First-principles data

At the DFT-LDA level, tetragonal MgGeAs2 (I-42d) shows an E_f of -0.24 eV/atom. At the GGA-PBEsol level, rocksalt SrO (Fm-3m) (ε_[111] = -0.8%, uniaxial) shows a wavenumber of the lowest-lying optical phonon at the Brillouin zone centre (negative if imaginary) of 207.6 cm-1, a ⟨ε∞⟩ of 3.888, a directionally averaged long-wavelength refractive index of 1.972 and a double refraction (ne − no) of -0.004. Measurements on unstrained SrO (rock-salt, Fm-3m) find an electronic permittivity of 3.2 and a refractive index of 1.87 (at 589 nm). At the GGA-PBEsol level, orthorhombic Zr2Si3 (Fdd2) shows a wavenumber of the lowest-lying optical phonon at the Brillouin zone centre (negative if imaginary) of 107.0 cm-1, a λ of 0.842 and an electron mean free path at 300 K of 2.814 nm. At the rev-vdW-DF2 level, trigonal InGeSbS (P3m1) (lattice parameters set to InGeAsS values) (remark: without LO-TO splitting) shows a maximum zone-center phonon frequency (no LO-TO splitting) of 278 cm-1. At the GGA-PBEsol level, tetragonal Au3Zr2Ag (P4/mmm) shows an average volume per atom of 18.4 A^3/atom. According to r²SCAN, triclinic ordered ZnSi0.75Ge0.25N2 (P1) has a calculated band gap of 3.57 eV. According to WC, SnF3 (Fm-3m) has an average volume per atom of 20.2 A^3/atom. At the r²SCAN level, orthorhombic NiIrW2 (Pmmm) shows an average DOS within approximately ±0.4 eV of the Fermi level of 0.637 states/eV per atom and a highest Γ-point phonon frequency of the simulation cell of 242.0 cm-1. According to PET-OMat-S (machine-learned potential), Cd4Zn3S7 (R3m) has an incompressibility of 58 GPa. At the DFT-LDA level, C40 CrSi2 (P6222) (-1% biaxial strain in the (0001) plane) shows a calculated band gap of 0.35 eV. In the lab, unstrained CrSi2 (C40, P6222) shows a band gap of 0.35 eV (single crystal). According to MACE-MPA-0 (machine-learned potential), cubic MnNbRb2F6 (Fm-3m) has a Hill-averaged shear modulus GH of 19.59 GPa, a Hill Young's modulus EH of 53.91 GPa, a C11 of 107.6 GPa, a C12 of 54.76 GPa, a C44 of 16.01 GPa and a ν_VRH of 0.376. According to PBEsol+DMFT, tetragonal Au2RhSc (I4/mmm) has a calculated band gap of 0.00 eV.